First-principles data

r2SCAN+rVV10 run on InMe3 adsorbed on fluorinated hexagonal La2O3(0001), with 15.0 F per nm², molecular adsorbate, areal density 0.83 nm⁻² (remark: one of several forms of this termination; the surface is metastable, as it has a lower form) finished: total Bader charge summed over the adsorbate atoms, net of nuclear charge = 0.03 e, shift in the local vacuum level above the surface upon adsorption = -0.03 eV